- α-cristobalite SiO₂(101) with a single-silanol density of 4.9 nm⁻², reaction Ge-O-H* + SiH(NMe2)3 → Ge-O-SiH(NMe2)2* + HNMe2 (next cycle's ligand exchange; following O-H* + GeCl4 → O-GeCl3* + HCl and then O-GeCl3* + H2O → O-GeCl2(OH)* + HCl and then O-GeCl2(OH)* + H2O → O-GeCl(OH)2* + HCl and then O-GeCl(OH)2* + H2O → O-Ge(OH)3* + HCl; the grafted Ge is bonded to one O of the surface), A_cell = 1.63 nm²: r²SCAN+rVV10 ΔE_ZPE for the forward barrier from the adsorbed state 0.06 eV, ΔZPE (separated reactants → transition state) 0.09 eV, ΔZPE of adsorption prior to reaction 0.03 eV, ΔZPE (separated reactants → separated products) -0.01 eV